Within DFT-PBE, the (11-20) surface of PbSSnTe (R3m, #160) (8.6 Å slab) (remark: doubtful: it includes the strain energy of another functional's geometry) is found to have a surface energy of 0.19 J/m2. Within DFT-PBEsol, the (11-20) surface of GaN (R-3m) (9.4 Å film) is found to have a surface energy of 1.69 J/m2. Within DFT-PBEsol, the (010) surface of CoFe (Cmmm) (11.9 Å film) is found to have a surface energy of 2.63 J/m2. Within r2SCAN+rVV10, the (0 1 0) surface of ordered Mg0.5Hg0.25Zn0.25O (Amm2, #38) (4.0 Å slab) (remark: doubtful: the cells may differ in a second way, such as a distortion that only some of them made, so their differences needn't come from the stated change) is found to have a surface energy of 3.21 J/m2. The (10-10) surface of CuZn (R-3m, #166) (4.5 Å slab) was studied in MACE-MPA-0 (machine-learned potential), where its surface energy equals 0.95 J/m2. Within DFT-PBE, the (11-20) surface of AuInNiSn (P3m1, #156) (4.2 Å slab) is found to have a surface energy of 0.79 J/m2. The (1 1 0) surface of zinc blende aluminum phosphide (15.5 Å slab) was studied in DFT (r2SCAN) (remark: doubtful: it includes the strain energy of another functional's geometry), where its surface energy equals 1.05 J/m2. The (101) surface of Th2Cu (I4/mcm) (8.9 Å film) was studied in DFT (r2SCAN), where its surface energy equals 1.30 J/m2. The (1 0 0) surface of CaNi2Si2 (I4/mmm, #139) (8.0 Å slab) was studied in DFT-PBE, where its surface energy equals 1.35 J/m2. Within SevenNet-0 (machine-learned potential), the (11-20) surface of AuLaO2 (R-3m, #166) (5.8 Å slab) is found to have a surface energy of 0.65 J/m2. The (1 0 0) surface of theta-alumina (C2/m, #12) (11.5 Å slab) was studied in PBE+D4 (remark: doubtful: it includes the strain energy of another functional's geometry), where its surface energy equals 0.94 J/m2. In experiments on Al2O3 (phase not stated), the mean surface energy is 0.905 J/m² (face). The (1 0 0) surface of ordered Ta0.5Nb0.5N (Imm2, #44) (7.2 Å slab) was studied in PET-OMAD-S (machine-learned potential), where its surface energy equals 3.32 J/m2. The (10-10) surface of HfZrC2 (R-3m) (4.7 Å film) was studied in DFT-PBE (remark: doubtful: it includes the strain energy of another functional's geometry), where its surface energy equals 4.05 J/m2. Within DFT (r2SCAN), the (11-20) surface of AlAs2Ga2Sb (P3m1, #156) (4.1 Å slab) (remark: doubtful: it includes the strain energy of another functional's geometry) is found to have a surface energy of 0.51 J/m2. The (11-20) surface of GeSb2Se4 (R-3m, #166) (7.7 Å slab) was studied in DFT-PBEsol, where its surface energy equals 0.11 J/m2. Within PET-MAD-S 1.6 (machine-learned potential), the (0 1 0) surface of PdSSe (Pca21, #29) (17.1 Å slab) is found to have a surface energy of 0.66 J/m2.